| Formula | System | Method | Remark | Energy change from the stoichiometric interface (relative to H2 at 0 K, uncorrected) [eV per H added] |
|---|---|---|---|---|
| a shorted capacitor of polar (Pca21) ZrO2 (001) between Ti-ended TiN(111) electrodes | 8 cation planes thick, rock-salt TiN strained to fit the film, abrupt single-domain model, polarization counted from cubic fluorite, with 1/2 H added for each outermost cation at its top interface, polarized away from the top interface | PBEsol with a finer k-mesh on r2SCAN+rVV10 geometries | not checked against measurements; includes any change in the interface's reconstruction | -0.75 |
| Mo(110)/wz-Al₀.₆₇Sc₀.₃₃N(0001)/Mo(110) heterostructure under short-circuit conditions | 8 cation planes thick, ordered alloy with zigzag chains of the rarer cation, bcc Mo strained to fit the film, abrupt single-domain model, with 1/3 H added for each outermost cation at its top interface, polarized toward the top interface | r2SCAN+rVV10 | not checked against measurements; includes any change in the interface's reconstruction | -0.60 |